Computed values

| Crystal | Symmetry | System | Functional | Remark | Result |
|---|---|---|---|---|---|
| BePtS2 | P42/mmc, #131 | - | DFT-PBEsol | - | V/N 16.2 Å³/atom |
| Rh2Te | Fm-3m, #225 | (100) face | DFT-PBEsol | - | surface energy 0.77 J/m2 |
| Fr2CsH3 | P-3m1, #164 | element: H | PBEsol, harmonic | - | lowest zone-centre optic phonon wavenumber calculated with PBEsol (negative when imaginary) 54 1/cm; PBEsol maximum zone-center phonon frequency without the nonanalytic term 482 1/cm; min ω_ph(q) over cell-doubling q (PBEsol, < 0 if imaginary) 7 1/cm; most negative phonon frequency (PBEsol, 0 if no imaginary modes) 0 1/cm; maximum phonon frequency (PBEsol) 672 1/cm; average phonon frequency (PBEsol) 253 1/cm |
| TlCu2SbS4 | C222 | - | DFT-HSE06 | - | calculated direct gap E_g^dir 1.12 eV; calculated E_g (with SOC) 0.82 eV; ρ 5.46 g/cm3; signed distance to the hull of all other phases (positive above) 29 meV atom⁻¹ |
| BaPO3F | Pnma, #62 | - | DFT-r2SCAN | - | E_f -3.12 eV per atom |
| Cu4ZnS5 | P3m1 | - | DFT-r2SCAN | - | photon-energy span of the optically clear window above the lowest-lying plasmon mode 0.34 eV; width of the energy window where the principal components of Re ε differ in sign 0.11 eV; CIELAB chroma C*_ab 11; CIELAB lightness 47; color coordinate a* -7; b* component in CIE L*a*b* color space -9 |
| Sc3BN | R-3m, #166 | - | DFT-r2SCAN | - | V/N 15.1 Å³/atom |
| Be3V2O8 | C2, #5 | (10-1) face | DFT-r2SCAN | - | VBM depth below vacuum 7.83 eV |
| TiCl2 | P31m, #157 | non-spin-polarized | HSE06+D3 | - | calculated bandgap 1.59 eV |
| InGaSe3 | R3m, #160 | - | DD-r2SCANH with spin-orbit coupling | - | calculated bandgap 1.33 eV |
| Pb2CdS3 | P-3m1 | carriers: both | DFT-HSE06 | - | minimum vertical separation between the two highest valence bands near the VBM (HSE06) 1.56 eV; average effective mass of the heavier carrier (HSE06) 0.38 m0 |
| Er2VO5 | Pnma, #62 | - | r2SCAN+U | 4f moments left out | largest atomic magnetic moment 0.72 Bohr magnetons; volume magnetization μ_0M 0.00 T; E(lowest non-FM order) − E(FM) -4 meV per magnetic atom |
| Na2SnNb3O9 | C2/c, #15 | non-spin-polarized | DFT-r2SCAN | - | ρ 5.19 g/cm3; cohesive energy 5.88 eV per atom; density of states at the Fermi level 0.166 per eV per atom |
| MnIrSn | Cmcm, #63 | (001) face | DFT-r2SCAN | - | electron work function 3.94 eV |
| Pr4W8Si8C3 | P4/mmm, #123 | (102) face | DFT-r2SCAN | - | surface energy 1.89 J/m2 |
| FeAlN2 | Pna21, #33 | - | DFT-r2SCAN | - | percentage of the positive CTE contribution offset by negative-Grüneisen modes at 300 K (r2SCAN) 9 % |
| Sc2MgNi | F-43m, #216 | - | DFT-r2SCAN | - | calculated direct gap E_g^dir 0.21 eV |
| Ti4NbO5 | C2/m | - | DFT-r2SCAN | - | V/N 10.9 Å³/atom |
| Lu10Bi2Pt2Sn7Ge3O42 | P-3m1, #164 | - | DFT-r2SCAN | - | net magnetic moment μ 0.00 Bohr magnetons per atom |
| W2MoReC4 | Amm2 | - | DFT-r2SCAN | - | net magnetic moment μ 0.00 Bohr magnetons per atom |
| Li2MgNb4O8 | R-3m, #166 | gap: G0W0 | the Bethe-Salpeter equation (on r2SCAN's bands) | - | E_b^BSE (lowest singlet exciton) 0.218 eV; E(first bright exciton) − E(S_1) 0.000 meV; offset above S_1 of the lowest singlet exciton that is not optically dark 0.000 meV; total oscillator strength of the lowest bright exciton 1.83 per nm³; lowest bright exciton oscillator strength for optimally polarised light 2.7 per nm³ |
| Ba2BiAlSe5 | Pnma | - | DFT-r2SCAN | - | V/N 30.9 Å³/atom |
| Pa3Tc2RhSn3 | P-6, #174 | - | DFT-r2SCAN | - | Fermi velocity v_F 2.15 10⁵ m/s |
| Cs3TlHf2O6 | Ama2 | - | DFT-r2SCAN | - | E_f -2.54 eV per atom |